Computed values

r2SCAN gives near-interfacial V_O in an amorphous La₂O₃/SiO₂ bilayer, both layers amorphous (site in the amorphous La₂O₃ film, 4.9 Å off interface 1, CN = 4 (La)) (remark: one site in one model; the glass itself may hold the carrier; includes a wider rearrangement of the stack; not converged with the cell's size; the same calculation in HSE06 missed its lab check) a (+1/0) charge transition level above the a-La₂O₃ VBM of 3.18 eV.

r2SCAN predicts that near-interfacial V_O in an amorphous La₂O₃/HfO₂ bilayer, both layers amorphous (site in the amorphous La₂O₃ film, 4.9 Å off interface 1, CN = 4 (La)) (remark: one site in one model; the defect moves or rebonds away from this site; not converged with the cell's size; a lower structure may be missing; the same calculation in HSE06 missed its lab check) has a (+2/+1) charge transition level above the a-La₂O₃ VBM of 2.47 eV.